Simulation summary

Compound  Case  Method  In-O Wiberg bond order (bond to the leaving group)
InF2(H2O)-OIn(OH)2(H2O) cluster model of In2O3 at the second transition state of In–O cleavage by HF(aq) with H3O⁺(aq)  3 further explicit waters, etchant at 1 mol/L, its parts already together, a path on which the metal first binds the new group; at this point: In-O breaks  ωB97M-V/SMD//B3LYP-D4  0.11